With r2SCAN meta-GGA, we obtain for pyrite-type MgSe<sub>2</sub> (Pa-3) a calculated E<sub>gap</sub> of 2.08 eV.
With r2SCAN meta-GGA, we obtain for the cerium nickel boride Ce<sub>2</sub>Ni<sub>5</sub>B<sub>4</sub> (C2/m) a calculated E<sub>gap</sub> of 0.00 eV.